First-principles data

We ran HSEsol on a (10-11) slab of Gd-Ga compound GdGa2 (P6/mmm, #191) (film thickness 10.8 Å) and found that its net magnetization is 2.4 μ_B/atom.
When Y3MnAl3Si2 (P-62m) is calculated with DFT (LDA) (remark: not the ground state), the net magnetization is 0.2 μ_B/atom.
We ran PBEsol+SOC on a film, in (0001) orientation, of Co-Pd compound CoPd (approximately 8 Å thick, {111} in cubic notation) and found that its net magnetization is 1.0 μ_B/atom.
We ran hybrid DFT (HSE06) on the (110) surface of ScIrCoIn (F-43m) (4.4 Å film) and found that its net magnetization is 0.4 μ_B/atom.
When the V-Pd-Au compound V2Pd3Au3 (Fmmm, #69) is calculated with DFT (LDA), the net magnetization is 0.6 μ_B/atom.
We ran DFT-PBEsol on the Mn2La2O3Se2 (100) surface (I4/mmm, #139) (film thickness 4.0 Å) (remark: not the ground state) and found that its net magnetization is 1.1 μ_B/atom.
When the (10-10) surface of Rb2LiCrBr6 (P-3m1) (12.6 Å film) is calculated with DFT-PBEsol, the net magnetization is 0.3 μ_B/atom.
We ran DFT-PBEsol on a (11-20) slab of TbAl2Si2 (terbium aluminum silicide) (P-3m1, #164) (film thickness 4.2 Å) and found that its net magnetization is 1.2 μ_B/atom.
We ran hybrid DFT (HSE06) on a (110) slab of Co-Pt-Ni compound CoPtNi3 (I4mm, #107) (film thickness 5.5 Å) and found that its net magnetization is 1.1 μ_B/atom.
We ran DFT-PBEsol on a film, in (110) orientation, of thorium monoantimonide (approximately 11 Å thick, with Ce on the outermost Th sites) and found that its net magnetization is 0.2 μ_B/atom.
When a film, in (110) orientation, of Mo-Ir compound MoIr (slab thickness ca. 10 Å, Miller indices {100} in the underlying cubic lattice, Co substitution at the outermost Ir positions) is calculated with DFT (r2SCAN) (remark: doubtful), the net magnetization is 0.2 μ_B/atom.
We ran DFT-PBEsol on the (10-10) surface of Mn3Sn (P63/mmc) (4.6 Å film) (remark: doubtful) and found that its net magnetization is 0.4 μ_B/atom.
We ran OFR2 on the Mn-Co-Pb compound MnCo2Pb (Fm-3m, #225) and found that its net magnetization is 1.3 μ_B/atom.
We ran DFT (LDA) on a (110) slab of V-Pd-Au compound VPdAu (I4mm, #107) (film thickness 7.8 Å) and found that its net magnetization is 0.3 μ_B/atom.
When Fe2CoPtB2 (iron cobalt platinum boride) (Fmm2, #42) is calculated with hybrid DFT (HSE06), the net magnetization is 1.1 μ_B/atom.
When the (100) surface of BaFeSi3 (I4mm) (6.4 Å film) is calculated with PBEsol+SOC, the net magnetization is 0.2 μ_B/atom.